[RPBE on rescaled PBEsol geometries] Co (Fm3̄m), atomic Cl_ads on the (111) face, unreconstructed vicinal (332), close-packed B-type steps (triangular microfacet), terrace width 11.3 Å, one Cl per 7.3 Å of step length, Cl in an fcc site at the step, bound to 2 step-edge and 1 terrace Co (remark: not checked against measurements): ΔE vs. lowest-energy terrace site = -0.28 eV
[r2SCAN+rVV10 on rescaled PBEsol geometries] Cu (Fm3̄m), atomic I_ads on the (111) face, unreconstructed vicinal (557), A-type steps, 12.4 Å terraces, one I per 7.6 Å of step, I in an hcp site at the step, bound to 2 edge and 1 terrace Cu atoms (remark: not checked against measurements): ΔE vs. lowest-energy terrace site = -0.22 eV